formula & space group & system & method & remark & result \\
\hline
shorted PbZr$_{0.5}$Ti$_{0.5}$O$_3$-based FeCAP (P4mm phase, (001) orientation) with V(001) electrodes & - & 16 cation planes thick, ending in (Zr,Ti)O2 below and PbO above, ordered alloy, bcc V strained to fit the film, single domain, at the top electrode & LDA on r2SCAN+rVV10 geometries & the same calculation in r2SCAN+rVV10 missed its lab check; the electrode is strained by up to 5.3%; a band edge is near the Fermi level in r2SCAN+rVV10, so carriers may spill into the film; an interface reacted; carriers spilled into the film in r2SCAN+rVV10, so barriers and fields reflect a pinned band edge, not the interface; includes any change in the interface's bonding & change in electron Schottky barrier height on polarization reversal (P away from minus toward the electrode) 0.52 eV \\
quartz (silica) & P3$_2$21, No. 154 & P–C complex (PSi–CO), total magnetic moment 2 μB for q = +1 and 1 μB for q = 0 & HISS & such values missed their lab check & reorganisation energy λ for q = +1, starting at the q = 0 equilibrium geometry 1.38 eV; S$_{HR}$ in charge state +1, from the geometry of charge state 0 23; energy of the effective phonon mode at charge +1, 1D configuration coordinate for the +1/0 transition 52 meV; reorganisation energy λ for q = 0, starting at the q = +1 equilibrium geometry 1.42 eV; S$_{HR}$ in charge state 0, from the geometry of charge state +1 23; energy of the effective phonon mode at charge 0, 1D configuration coordinate for the +1/0 transition 53 meV \\
GaN(10-10), with one OH on each top Ga and one H on each top N, after adsorbing 2.0 HF per nm² & - & 0.99 nm² cell & r2SCAN+rVV10 & a rebuilt layer, which a real surface needn't reach; from a provisional projection & bond-averaged H-O ICOHP for added H atoms with O coordination number 1 -9.31 eV; ⟨ICOBI⟩(H–O), added H, CN_O = 1 0.74 \\
anatase TiO2 & I41/amd & Al on Ti's site, net spin 2 μB at charge +1 and 1 μB at charge 0 & hybrid DFT (HSE06) & the same atoms are lower as another defect; from an extrapolated curve; such values missed their lab check & reorganisation energy λ for q = +1, starting at the q = 0 equilibrium geometry 1.05 eV; S$_{HR}$ in charge state +1, from the geometry of charge state 0 24 \\
otherwise clean Si(001)-2×1 with a top layer of Ge & - & reaction AsH* → As* + H* (decomposition of an adsorbed fragment; the group's H moves to a surface Ge atom that is two bonds from its site) bridging the two atoms of one dimer (Ge and Ge), calculated in a cell of 2.36 square nanometers & rev-vdW-DF2//r2SCAN+rVV10 & r2SCAN+rVV10 missed its lab check on barriers; the path was followed in a higher electronic state & reaction barrier 0.91 eV; reverse barrier height 0.45 eV \\
bare rutile SnO2(110) & - & Si atom (in C3H9Si; bonded to 3 C, and to O of the surface) of reacted SiMe3Cl (split into C3H9Si (on O) and Cl (on Sn)), coverage 0.78 per nm² & r2SCAN ΔSCF on r2SCAN+rVV10 geometries & its lab check passed, but had no case like this; other products may be lower & Si 2p3/2 BE (vs. E$_{vac}$ of the adsorbate-free surface, one-point calibration to experiment) 106.65 eV \\
aqueous Si-N scission with F⁻ as the etching species (SiF$_3$-NHBH$_2$ cluster for SiBN) & - & associative attack at 1 molar etchant, with 3 more water molecules included explicitly & ωB97M-V/C-PCM//B3LYP-D4 & this method missed its lab check; no saddle was found, so a constrained structure stands in for it & ΔG of TS1 for Si-F bond formation at 25 °C with respect to the separate reactants 26.5 kJ/mol \\
Cu diffusion along the symmetrical [1$\bar{1}$0] tilt boundary (Σ = 3, (111) boundary plane) in face-centred cubic Rh & - & - & DFT (r2SCAN) & this method missed its lab check & relative stability of substitutional Cu (energy above the lowest-energy Cu state there) 0.00 eV; energy of the Cu_Rh–V_Rh pair relative to the most stable Cu state there 1.60 eV \\